DFT results

Ti3Mo3Sb2 (R32) by r²SCAN -> imaginary part of the dielectric constant due to interband transitions at 0.5 eV 59, imaginary part of the dielectric constant due to interband transitions at 0.75 eV 52, imaginary part of the dielectric constant due to interband transitions at 1 eV 46, imaginary part of the dielectric constant due to interband transitions at 1.25 eV 41, imaginary part of the dielectric constant due to interband transitions at 1.5 eV 37, imaginary part of the dielectric constant due to interband transitions at 2 eV 33
PtInGe (#166) by r²SCAN -> imaginary part of the dielectric constant due to interband transitions at 3 eV 14, imaginary part of the dielectric constant due to interband transitions at 5 eV 6.9
La3ThN4 (#65) by r²SCAN -> imaginary part of the dielectric constant due to interband transitions at 0.5 eV 2.0, imaginary part of the dielectric constant due to interband transitions at 0.75 eV 0.32, imaginary part of the dielectric constant due to interband transitions at 1 eV 0.13, imaginary part of the dielectric constant due to interband transitions at 1.25 eV 0.11, imaginary part of the dielectric constant due to interband transitions at 1.5 eV 0.14, imaginary part of the dielectric constant due to interband transitions at 2 eV 1.9
LaY2Sc2 (#127) by r²SCAN -> imaginary part of the dielectric constant due to interband transitions at 0.5 eV 59, imaginary part of the dielectric constant due to interband transitions at 0.75 eV 29, imaginary part of the dielectric constant due to interband transitions at 1 eV 29, imaginary part of the dielectric constant due to interband transitions at 1.25 eV 32, imaginary part of the dielectric constant due to interband transitions at 1.5 eV 32, imaginary part of the dielectric constant due to interband transitions at 2 eV 22